DFT results

Compound  Space group  System  Theory  Remark  Result  observed
PTe  Cmcm  -  rev-vdW-DF2  -  theoretical bandgap energy 0.00 eV  -
TiNbRh6In4  Pmmm  -  PBEsol  doubtful: it relaxed to a cell whose proportions differ from the given one's by over 8%  electronic DOS in a window of about ±0.4 eV centered on the Fermi energy 0.679 states/eV per atom; energy difference ΔE with respect to the I4/mmm ordered configuration -1.609 meV per atom  -
Tl$_2$MgSe$_4$  P-42m, tetragonal  -  r2SCAN  -  E$_{form}$ -0.58 eV/atom  -
R-Nb2O5  C2/m  +0.75% biaxial strain in the (100) plane  HSE06  -  theoretical bandgap energy 3.90 eV  unstrained Nb2O5 (phase not stated): band gap 3.41 eV
W$_4$TaZrNb$_2$Si$_4$  Amm2, orthorhombic  -  PBEsol  -  lowest Γ-point phonon frequency excluding acoustic modes (imaginary reported as negative) 83.54 1/cm  -
AlCo$_2$Mn  Fm-3m, cubic  -  mBEEF  -  theoretical bandgap energy 0.00 eV  -
PtRuF6  P312  -  LDA  doubtful: it includes the strain energy of another functional's geometry  E$_{form}$ -1.63 eV/atom  -
Co2Ni3  Immm  on the lattice of Rh2Ni3  PBEsol  doubtful  max. atomic spin moment m$_s$ 1.793 μ_B  -